Simulation summary

Task: estimate the MACE-MPA-0 (machine-learned potential) result for AlSc3O6 (R3, no. 146).
Answer: elastic stiffness constant C44 90.77 GPa, Poisson's ratio (Hill) 0.284, longitudinal wave velocity of the polycrystalline aggregate 8.768 km/s, polycrystalline transverse sound velocity 4.817 km/s and θ_D from the mean sound velocity 717.5 K

Task: estimate the Stillinger-Weber (force field) result for CdZn3SeTe3 (R3m, no. 160).
Answer: elastic stiffness constant C44 21.87 GPa, highest Γ-point phonon frequency of the simulation cell 295.1 cm-1, Poisson's ratio (Hill) 0.314, longitudinal wave velocity of the polycrystalline aggregate 4.047 km/s, polycrystalline transverse sound velocity 2.109 km/s and θ_D from the mean sound velocity 230.8 K

Q: What does MACE-MPA-0 (machine-learned potential) give for CaZrIr2 (P4/mmm, no. 123)?
A: The elastic stiffness constant C44 is 53.36 GPa, the Poisson's ratio (Hill) is 0.325, the longitudinal wave velocity of the polycrystalline aggregate is 4.021 km/s, the polycrystalline transverse sound velocity is 2.047 km/s and the θ_D from the mean sound velocity is 254.6 K.

Task: estimate the PET-OMat-S (machine-learned potential) result for Mg3Sc4Hf (P4/mmm, no. 123).
Answer: elastic stiffness constant C44 47.38 GPa, Poisson's ratio (Hill) 0.267, longitudinal wave velocity of the polycrystalline aggregate 4.886 km/s, polycrystalline transverse sound velocity 2.755 km/s and θ_D from the mean sound velocity 318.4 K